Computed values

Ag2ZnAsSeS3 in #8, ordered Cm structure with 67% unlike-atom pairs
functional: WC
remark: doubtful: it includes the strain energy of another functional's geometry
energy relative to the P1 ordering: 12.75 meV per atom

NaGaCl3Br in #8, ordered Cm structure with 50% unlike-atom pairs
functional: r²SCAN
remark: doubtful: a label or description may not fit the structure that was computed
energy relative to the P1 ordering: 0.065 meV per atom

MgGaAlS3Se in #9
functional: SCAN
remark: doubtful: it includes the strain energy of another functional's geometry
energy relative to the P1 ordering: 39.10 meV per atom

SrAg2GeS3Se in #3
functional: HSE
energy relative to the P1 ordering: 0.877 meV per atom

Cd2SnGeP3As in #7
functional: OFR2
remark: doubtful: it includes the strain energy of another functional's geometry
energy relative to the P1 ordering: 45.63 meV per atom

Au2N4TeSe in #2, ordered P-1 structure with 100% unlike-atom pairs
functional: rev-vdW-DF2
energy relative to the P1 ordering: 0.346 meV per atom

Cs2H2SSe in #2, ordered P-1 structure with 100% unlike-atom pairs
functional: HSE
remark: doubtful: it includes the strain energy of another functional's geometry
energy relative to the P1 ordering: -1.229 meV per atom